Calculated properties

compound	case	functional	remark	result
bare (0001)-oriented ruthenium surface	O atom (in C2H3O; bonded to C, and to Ru of the surface) of reacted MeCHO (split into C2H3O (on Ru) and H (on Ru)), at a coverage of 0.99/nm²	PBEsol ΔSCF on r2SCAN+rVV10 geometries	other products may be lower	E_B(O 1s) (E_F = 0, calibrated to one experimental line) 531.02 eV
hydroxylated monoclinic HfO2(-111) surface (2.3 terminal OH/nm², 2.3 bridging OH/nm²)	surface O atom (bonded to 2 Hf, and to Ru of the adsorbate; 0.7 Å below the adsorbate-free surface's top heavy atom) beside the adsorbed product of the step O-H* + Ru(EtCp)(dmpd) → O-Ru(EtCp)* + Hdmpd (dmpd = 2,4-dimethylpentadienyl), at a coverage of 0.76/nm²	PBEsol ΔSCF on r2SCAN+rVV10 geometries	its lab check passed, but had no case like this; the product may have lower forms	oxygen 1s ionisation energy referred to the adsorbate-free surface's vacuum level after calibration against a single measured line 534.65 eV; O 1s BE shift from the substrate signal -0.69 eV
α-cristobalite SiO2(101) with 4.9 single silanols per nm²	surface O atom (bonded to Si, and to Zr of the adsorbate; 0.2 Å below the adsorbate-free surface's top heavy atom) beside the adsorbed product of the step O-H* + ZrCp(NMe2)3 → O-Zr(C5H5)(NMe2)2* + HNMe2, coverage 0.61 per nm²	PBEsol ΔSCF on r2SCAN+rVV10 geometries	its lab check passed, but had no case like this; the product may have lower forms	oxygen 1s ionisation energy referred to the adsorbate-free surface's vacuum level after calibration against a single measured line 536.42 eV; O 1s BE shift from the substrate signal -1.52 eV
hydroxylated α-Al2O3(0001), with 15.3 bridging OH per nm²	surface O atom (bonded to H and 2 Al, and to Hf of the adsorbate; donating 2 H bonds to O; level with the adsorbate-free surface's top heavy atom; one of 3 alike) beside intact adsorbed HfBr4, coverage 0.73 per nm²	HSE06 ΔSCF on r2SCAN+rVV10 geometries	its lab check passed, but had no case like this	oxygen 1s ionisation energy referred to the adsorbate-free surface's vacuum level after calibration against a single measured line 536.10 eV; O 1s BE shift from the substrate signal 1.94 eV
Mo(110), with half a layer of O in threefold hollows (2×1)	surface O atom (bonded to 3 Mo, and to Ru of the adsorbate; 0.1 Å above the adsorbate-free surface's top heavy atom) beside reacted tricarbonyl(1,3-cyclohexadiene)ruthenium (split into C8H8O2Ru (on Mo and O) and CO (on Mo)), coverage 0.89 per nm²	PBEsol ΔSCF on r2SCAN+rVV10 geometries	its lab check passed, but had no case like this; other products may be lower	E_B(O 1s) (E_F = 0, calibrated to one experimental line) 530.67 eV
Si(111), with one OH on each top Si atom	surface O atom (bonded to H and Si, and to Hf of the adsorbate; 0.1 Å below the adsorbate-free surface's top heavy atom; one of 2 alike) beside the adsorbed product of the step O-H* + HfCl4 → O-HfCl3* + HCl, coverage 0.87 per nm²	r2SCAN ΔSCF on r2SCAN+rVV10 geometries	its lab check passed, but had no case like this; an idealized termination; the product may have lower forms	oxygen 1s ionisation energy referred to the adsorbate-free surface's vacuum level after calibration against a single measured line 537.21 eV
gaseous isopropoxodimethylaluminium (AlMe2(OiPr))	O atom (bonded to C and Al), isolated molecule	r2SCAN ΔSCF on r2SCAN+rVV10 geometries	its lab check passed, but lacked some of these elements	O 1s XPS binding energy on the vacuum scale with single-line experimental calibration 536.80 eV; O 1s binding energy shift relative to O bonded to 2 H in gas-phase H2O -3.10 eV; ΔBE_initial(O 1s) vs. O bonded to 2 H in H2O(g) -1.00 eV; final-state term of ΔBE(O 1s) vs. gas-phase H2O (reference O bonded to 2 H) -2.10 eV
bare (0001)-oriented cobalt surface	O atom (bonded to 3 Co of the surface; one of 3 alike) of reacted O3 (split into 3 × O (on Co)), at a coverage of 1.19/nm²	RPBE ΔSCF on r2SCAN+rVV10 geometries	other products may be lower	E_B(O 1s) (E_F = 0, calibrated to one experimental line) 529.50 eV